Crystal	Symmetry	System	Method	Remark	E_surf [J m⁻²]
Zr₂RuGa₃(10-10) surface	#194	9.0 Å slab	GGA-PBEsol	-	1.64
Sc₂Pt₂Ga₃Al(010) surface	#8	6.3 Å slab	GGA-PBEsol	-	1.75
YNiSiN(100) surface	#129	3.6 Å slab	mBEEF	doubtful: it includes the strain energy of another functional's geometry	1.51
In₄GaP₅(100) surface	#119	8.2 Å slab	HSE	-	0.69
VNi(110) surface	#129	10.4 Å slab	r²SCAN	-	2.53
NbVO5	P21/m	(010) surface, 9.2 Å film	MACE-MPA-0 (machine-learned potential)	-	0.62
Ti₅Ge(010) surface	#65	19.1 Å slab	r2SCAN+SOC	-	2.20
La₄Sc(110) surface	#139	5.1 Å slab	r²SCAN	-	0.78
Ta₂MoO₆(001) surface	#136	4.3 Å slab	GGA-PBEsol	-	2.23
La₂RhPtP₂(11-20) surface	#187	4.1 Å slab	r2SCAN+D3(BJ)	-	1.59
Pt₅Al(10-10) surface	#189	16.6 Å slab	GGA-PBEsol	-	2.23
Ti₂MoC₃(001) surface	#62	4.6 Å slab	HSEsol	doubtful: it includes the strain energy of another functional's geometry	3.98
SrAg₂Te₂(001) surface	#15	10.1 Å slab	HISS	doubtful: it includes the strain energy of another functional's geometry	0.17
Fe3CoNi	R3m	(11-20) surface, 6.1 Å film	PET-OMat-S (machine-learned potential)	not the ground state	2.38
orthorhombic palladium monosilicide(110) surface	-	5.8 Å slab	HSE	doubtful: it includes the strain energy of another functional's geometry	1.41
Sr₃BiS₄(100) surface	#139	9.0 Å slab	r²SCAN	-	0.36
Rb₂OsO₄(101) surface	#121	15.2 Å slab	GGA-PBEsol	-	0.12
CuIrS₂(11-20) surface	#166	10.7 Å slab	HSE	doubtful: it includes the strain energy of another functional's geometry	1.09
NiAs-type aluminum monophosphide(10-10) surface	#194	12.4 Å slab	PET-OMat-S (machine-learned potential)	-	0.89
Sr₂TaO₄(100) surface	#139	10.0 Å slab	N12	doubtful: it includes the strain energy of another functional's geometry	0.94
MoSi₃C₄(010) surface	#8	7.7 Å slab	r²SCAN	-	2.21
Ga₅AlP₄As₂(010) surface	#8	17.5 Å slab	optB88-vdW	doubtful: it includes the strain energy of another functional's geometry	0.83
Co₂Pt₄CuAl(010) surface	#8	6.8 Å slab	PET-OMat-S (machine-learned potential)	-	1.79
Pb2CdTe3	Immm	(001) surface, 6.6 Å film	GGA-PBEsol	-	0.53